Simulation summary

When AlAs (F-43m) with C on 1.56% of the Al sites (3.4×10²⁰ cm⁻³) (periodic array of neutral dopants, at the undoped r2SCAN lattice, site symmetry -43m) is calculated with r2SCAN (remark: not checked against measurements), the interatomic distance from C averaged over its first nearest neighbors (1NN) is 2.175 angstrom, the distance of C from the ideal lattice position is 0.00 angstrom, the total spin moment per impurity is 0.65 μB and the average bond length of the replaced host atom before doping is 2.459 angstrom.